| formula | space group | method | remark | ΔE_mix vs. I4/mmm Rb2SeCl4Br2 and I4/mmm Rb2SeCl4I2 [meV/atom] |
|---|---|---|---|---|
| tetragonal BrCl4IRb2Se | I4mm | LDA | doubtful: it includes the strain energy of another functional's geometry | 5.457 |